First-principles data

rhombohedral Ti2Hf3ScC (R3m) / DFT (r2SCAN) / formation energy: -0.3 eV per atom
tetragonal MoSr2O5 (P4mm) / DFT (r2SCAN) / formation energy: -2.7 eV per atom
orthorhombic InSiHS (Pmn21) / r2SCAN+rVV10 / formation energy: -0.3 eV per atom
TiP-type ZrAs (P63/mmc) / r2SCAN+rVV10 / formation energy: -1.4 eV per atom